{"formula": "bare AlN(10-10)", "case": "C atom (bonded to 3 H and C; one of 2 alike) of intact adsorbed Ru(EtCp)2, coverage 0.59 per nm²", "xc": "r2SCAN ΔSCF on r2SCAN+rVV10 geometries", "remark": "not checked against measurements; partly dissociated, with a bond stretched by over 18%", "core-level C 1s binding-energy shift (relative to C bonded to 3 H and C in gaseous Ru(EtCp)2) [eV]": 0.03, "initial-state part of the C 1s shift (relative to C bonded to 3 H and C in gaseous Ru(EtCp)2) [eV]": 0.72, "final-state (screening) part of the C 1s shift (relative to C bonded to 3 H and C in gaseous Ru(EtCp)2) [eV]": -0.69}
{"formula": "monoclinic HfO2", "case": "substitutional Pd on the Hf site, charge +2, spin 1, about C1 symmetry, nucleus: O with 3 Hf at 2.16 to 2.22 Å, 2.61 Å from the atom with the most spin", "xc": "HSE06 hybrid DFT", "¹⁷O isotropic hyperfine coupling constant [MHz]": -24.6, "A_dip(¹⁷O) (A∥ = A_iso + 2A_dip) [MHz]": -60.4, "¹⁷O quadrupole coupling constant [MHz]": -13.1, "EFG asymmetry parameter η": 0.03, "local spin population from Voronoi analysis [electrons]": 0.785, "integrated s spin density inside the atomic PAW sphere [electrons]": 0.012}
{"formula": "alpha-Al2O3", "sg": "R-3c, No. 167", "case": "substitutional C on the Al site neighboring an O vacancy defect, spin state with total moment 1 μB for defect charge 0 and 2 μB for defect charge -1", "xc": "r2SCAN meta-GGA", "remark": "it has rearranged away from the named sites; one charge is never the lowest (negative U); the same atoms are lower as another defect; a lower electronic state was found; such values missed their lab check", "relaxation energy in charge state 0, from the equilibrium geometry of charge state -1 [eV]": 1.85, "relaxation energy in charge state -1, from the equilibrium geometry of charge state 0 [eV]": 3.72}
{"formula": "H2 adsorbed on the mixed cobalt/silicon-terminated (100) face of CoSi already covered with 8.5 chlorine atoms per square nanometer", "case": "slab area 1.17 × 10⁻¹⁴ cm² per cell", "xc": "rev-vdW-DF2", "remark": "the surface itself rearranges", "minimum adsorbate–surface H–Co distance [Å]": 1.62, "H-H bond length of the adsorbed species [Å]": 0.85}
{"formula": "AlCl2F adsorbed on Al-terminated NiAl(100)", "xc": "rev-vdW-DF2", "remark": "this method missed its lab check on binding energies", "Gibbs free energy change on adsorption (harmonic) at 200 °C and 10 Pa [eV]": -1.44, "Gibbs free energy change on adsorption (harmonic) at 300 °C and 10 Pa [eV]": -1.18, "Gibbs free energy change on adsorption (harmonic) at 400 °C and 10 Pa [eV]": -0.92}
{"formula": "•N≡Ga2Al dangling bond with an added F, near the interface of Si3N4 on polar-face Al0.25Ga0.75N", "case": "at a depth of 1.1 Å in Al0.25Ga0.75N, measured from interface 2 between its N face (000-1) and Si3N4", "xc": "HSE06 hybrid DFT", "remark": "one site in one model; the site was built around H, so may be tight; a lower structure may be missing; the passivant doesn't stay bonded at the defect; the defect moves or rebonds away from this site; its depth differs with its charge; not checked against measurements", "energy required to remove the F atom to a free neutral atom at fixed defect charge -1 [eV]": 2.88, "binding energy relative to an isolated F atom with the Fermi level at midgap of Al0.25Ga0.75N (positive = bound) [eV]": 2.88, "binding energy relative to an isolated F atom with the Fermi level at the conduction band minimum of Al0.25Ga0.75N (positive = bound) [eV]": 4.44}
{"formula": "bare ZrN(100)", "case": "ordered monolayer of the amine C18H39N (R-NH2 → RNH2*, R = octadecyl), 3.82 molecules per nm², 2 per cell", "xc": "rev-vdW-DF2", "number of tail bonds in the gauche conformation [per cell]": 0, "mean number of adsorbate–substrate bonds [per molecule]": 1, "mean N_ads–Zr_surf bond length [Å]": 2.46}
{"formula": "uncovered (110) face of tantalum", "case": "surface Ta atom (bonded to 10 Ta, and to Cl of the adsorbate; 0.1 Å above the adsorbate-free surface's top heavy atom; one of 4 alike) beside reacted SiHCl3 (split into ClSi (on Ta), H (on Ta) and 2 × Cl (on Ta)), θ = 0.81 nm⁻²", "xc": "RPBE ΔSCF on r2SCAN+rVV10 geometries", "remark": "its lab check passed, but had no case like this; other products may be lower", "Ta 4f7/2 core-level binding energy relative to EF (calibrated against one experimental peak) [eV]": 22.01, "tantalum 4f7/2 core-electron binding energy shift (ΔCEBE) from the same level in the substrate [eV]": 0.45}